Computed values

Q: What does DFT-LDA give for CrOBr (Pmmn)?
A: The maximum local spin moment is 2.397 μ_B.

Task: estimate the DFT (PBE) result for cubic perovskite RbVF₃.
Answer: maximum local spin moment 3.012 μ_B

Task: estimate the DFT (PBEsol) result for the (112̄0) surface plane of MnZnS₂ (P3m1) (5.8 Å slab) (remark: not the ground state).
Answer: maximum local spin moment 4.165 μ_B

Task: estimate the PBE+U result for a 2D sheet of CdNiCl₄ (C2/m) (layer number N = 1).
Answer: maximum local spin moment 1.709 μ_B

Q: What does DFT (PBEsol) give for a neutral vacancy on the germanium sublattice in a sheet of GeC (32-atom simulation cell) (remark: doubtful)?
A: The maximum local spin moment is 0.316 μ_B.

Task: estimate the DFT (PBE) result for the (110) surface plane of CoRu (P4/mmm) (3.6 Å slab) (remark: doubtful).
Answer: maximum local spin moment 1.187 μ_B

Task: estimate the DFT (PBE) result for K₂MnTe₂ (Ibam).
Answer: maximum local spin moment 4.210 μ_B

Task: estimate the r2SCAN meta-GGA result for a nitrogen-on-oxygen substitution (4-fold site) in M'-YTaO₄ (P2/c) (doped with 12.5% nitrogen) (remark: doubtful).
Answer: maximum local spin moment 0.490 μ_B

Q: What does HSE06 hybrid DFT give for a neutral Sb interstitial in InGaAlSb3 (Imm2) (30-atom cell)?
A: The maximum local spin moment is 0.160 μ_B.

Task: estimate the HSE03 result for VNbO4 (Pmma).
Answer: maximum local spin moment 1.713 μ_B

Task: estimate the HSE06 hybrid DFT result for Mg₃MnO₄ (C2/m).
Answer: maximum local spin moment 4.211 μ_B

Q: What does rev-vdW-DF2 give for NiPO₃ (C2/m) (remark: not the ground state)?
A: The maximum local spin moment is 1.547 μ_B.